First-principles data

intermetallic NbMo (Pm$\bar{3}$m, #221) was studied in GW (G0W0@PBEsol), where its computed E$_g$ equals 0.0 eV. Within OFR2, intermetallic Ta$_3$W$_{13}$ (Amm2, #38) (at 10 GPa) is found to have a near-Fermi-level density of states (DOS, window half-width ≈ 0.4 eV) of 0.393 states/eV per atom.